Crystal & System & Method & Remark & Internuclear distance of the aluminum-carbon bond [Å] & Adsorbate–surface Al–N bond length [Å] & Height h above the top non-H atom of the adsorbate-free slab [Å] \\
\hline
GaN(10-10) (clean surface) & Al atom (bonded to 2 C, and to N of the surface) of intact adsorbed AlMe3, adsorbed at an areal density of 1.01/nm² & r2SCAN+rVV10 & partly dissociated, with a bond stretched by over 18%; at best metastable, as a reacted form is lower & 1.95 & 1.89 & 2.0 \\